DFT results

Hg5SSe4 (R3m) by HISS (remark: doubtful: the gap is so narrow that the bands may be inverted) -> hole effective mass m_h* harmonically averaged over directions 0.057 m0
HfTiN2S (I4mm) by DFT (PBEsol) -> hole effective mass m_h* harmonically averaged over directions 0.465 m0, Voigt–Reuss–Hill shear modulus 26.35 GPa, modulus of elasticity (Hill average) 74.31 GPa, C11 180.3 GPa, C12 118.9 GPa
AgCaAsO4 (I-4) by r2SCAN meta-GGA -> hole effective mass m_h* harmonically averaged over directions 2.592 m0
Na2 O4 Sb1 Y1 (P2/m) by r²SCAN+D3(BJ) -> hole effective mass m_h* harmonically averaged over directions 0.985 m0
BT2 (BaTi2O5) (Pmmn) by BEEF-vdW -> hole effective mass m_h* harmonically averaged over directions 2.165 m0
Mg2Hg2Se3Te (P3m1) by r2SCAN meta-GGA -> hole effective mass m_h* harmonically averaged over directions 0.160 m0
Cs2HgPbSe4 (I-4) by DFT-LDA -> hole effective mass m_h* harmonically averaged over directions 0.427 m0, C11 49.26 GPa, C12 26.32 GPa, C13 14.36 GPa, C33 23.01 GPa
Mg5CdHfO8 (Immm) by DFT (PBEsol) (remark: doubtful: two programs disagree under PBEsol) -> hole effective mass m_h* harmonically averaged over directions 1.492 m0